First-principles data

We ran HSE on the (11-20) surface of Au3Pt (P-6m2, No. 187) (8.4 Å thin film) and found that its workfunction is 4.92 eV. When a (111)-oriented slab of tantalum dihydride (~10 Å thick, outermost H replaced by N) is calculated with HSE12, the workfunction is 5.07 eV. When the (100) surface of Al2Au2Zr (P4/nmm, No. 129) (6.1 Å thin film) is calculated with r²SCAN, the workfunction is 4.44 eV. We ran DFT-LDA on the (110) surface of Co3Rh (P4/mmm, No. 123) (7.2 Å thin film) and found that its workfunction is 4.87 eV. When the (110) surface of GaCu4Y5 (P4/mmm, No. 123) (7.3 Å thin film) is calculated with HSE12s, the workfunction is 3.29 eV. We ran HSE on the (100) surface of Al5Ni2Nb (I4/mmm, No. 139) (3.9 Å thin film) and found that its workfunction is 4.45 eV. We ran GGA-PBEsol on the (10-10) surface of Y3Sb2S (P-3m1, No. 164) (7.2 Å thin film) and found that its workfunction is 3.38 eV. We ran HSEsol on the (110) surface of Al2RhTa (P4/mmm, No. 123) (4.1 Å thin film) and found that its workfunction is 4.39 eV. In the lab, Ca (Fm-3m) shows a work function of 2.76 eV (mean of several measurements). We ran r²SCAN on the (0001) surface of hcp calcium metal (9.6 Å thin film) and found that its workfunction is 3.09 eV. When the (100) surface of NiRb2Sb2 (Cmcm, No. 63) (11.0 Å thin film) is calculated with r²SCAN+rVV10, the workfunction is 3.02 eV. When the (010) surface of CoTiAs (Pnma, No. 62) (7.3 Å thin film) is calculated with vdW-DF-cx, the workfunction is 4.44 eV. We ran HSE12s on the (10-10) surface of Ru3CuAl2 (P-3m1) (7.3 Å film) and found that its workfunction is 4.85 eV. We ran mBEEF on the (110) surface of manganese aluminum (Pm-3m, No. 221) (6.2 Å thin film) and found that its workfunction is 4.71 eV. We ran r²SCAN+SOC on the (100) surface of CuRhSe4 (P2/m, No. 10) (4.8 Å thin film) and found that its workfunction is 5.61 eV. When the (100) surface of AgKF5 (C2/m, No. 12) (12.7 Å thin film) is calculated with HSE, the workfunction is 9.27 eV. We ran vdW-DF-cx on the (001) surface of LuNiAl2 (Cmcm) (16.9 Å film) and found that its workfunction is 4.11 eV.